DFT results

LaScPt2Ge2 (P-3m1, trigonal), (01-12) surface by r2SCAN -> surface energy 1.3 J/m2
CuHg2AlTe4 (Pmn2_1, orthorhombic) by HSE06 -> theoretical band gap 1.0 eV
body-centered tetragonal niobium dioxide (I4_1/a, tetragonal), silicon in an interstitial position (Si_i) by r2SCAN -> binding energy of one added Si atom -2.08 eV, volume that one added Si atom takes up 16.7 Å³, change of the cell's net moment with one Si atom added 4 μB
CsCuZrSe3 (Cmcm, orthorhombic) by r2SCAN -> energy of the cheapest swap of two unlike atoms 1.98 eV